[OFR2] D022 TaAl3, +0.75% [100]/[001] shear strain: N(E) within ~0.2 eV of E_F = 0.160 states/eV per atom, average v_F = 3.232 10⁵ m/s, strain energy per atom = 0.308 meV/atom, shearing stress (τ) = 0.846 GPa
[DFT-HSE06] MnCuN (P4/nmm), pressure: 12 GPa (remark: doubtful: it relaxed to a cell whose proportions differ from the given one's by over 8%): N(E) within ~0.2 eV of E_F = 0.174 states/eV per atom, spin polarization around the Fermi energy = -12.19 %, maximum local spin moment = 3.408 Bohr magnetons
[HISS] Sr2Ag2SiGe (P4mm): N(E) within ~0.2 eV of E_F = 0.504 states/eV per atom
[DFT-r2SCAN] TiCoNiAl (Pmmm): N(E) within ~0.2 eV of E_F = 0.770 states/eV per atom, average v_F = 3.341 10⁵ m/s
[optB86b-vdW] beta-MoB2 (R-3m), at 10 GPa: N(E) within ~0.2 eV of E_F = 0.306 states/eV per atom
[WC] Sc2InO (R-3m): N(E) within ~0.2 eV of E_F = 0.297 states/eV per atom, average v_F = 5.328 10⁵ m/s
[DFT-r2SCAN] ScPt2Zn3 (P6/mmm), +1% (0001) biaxial strain, out-of-plane dimension fixed: N(E) within ~0.2 eV of E_F = 0.537 states/eV per atom, strain energy per atom = 3.061 meV/atom, average in-plane stress (tensile positive) = 2.932 GPa
[DFT-r2SCAN] Ni3AgN (Pm-3m), biaxially strained by +3% in the (001) plane: N(E) within ~0.2 eV of E_F = 0.703 states/eV per atom, spin polarization around the Fermi energy = -54.49 %, maximum local spin moment = 0.454 Bohr magnetons, strain energy per atom = 18.38 meV/atom, average in-plane stress (tensile positive) = 8.485 GPa
[BEEF-vdW] Mo3Rh (Fm-3m): N(E) within ~0.2 eV of E_F = 1.981 states/eV per atom, average v_F = 2.329 10⁵ m/s
[DFT (LDA)] rock-salt ScN (Fm-3m): N(E) within ~0.2 eV of E_F = 0.035 states/eV per atom, shear modulus (VRH average) = 176.5 GPa, Young's modulus (Voigt–Reuss–Hill average) = 421.3 GPa, C11 = 466.9 GPa, C12 = 110.2 GPa, C44 = 175.3 GPa
[DFT-PBEsol] YHg2 (P6/mmm): N(E) within ~0.2 eV of E_F = 0.594 states/eV per atom, average v_F = 6.062 10⁵ m/s
[r2SCAN+rVV10] YCo (Cmcm), same cell size and shape as YGe: N(E) within ~0.2 eV of E_F = 0.969 states/eV per atom, average v_F = 2.693 10⁵ m/s, spin polarization around the Fermi energy = -37.54 %, maximum local spin moment = 1.446 Bohr magnetons